DFT results

r2SCAN on r2SCAN+rVV10 geometries gives an F atom (bonded to N; one of 3 alike) of intact adsorbed NF3 on clean AlN(10-10) (adsorbate coverage of 1.08 per nm²) (remark: at best metastable, as a reacted form is lower) a range of initial-state F 1s core-level shifts among like atoms (max − min) of 0.07 eV.
r2SCAN on r2SCAN+rVV10 geometries predicts that an F atom (bonded to S; one of 5 alike) of intact adsorbed SF6 on clean α-Al2O3(0001) (adsorbate coverage of 0.73 per nm²) has a range of initial-state F 1s core-level shifts among like atoms (max − min) of 0.14 eV.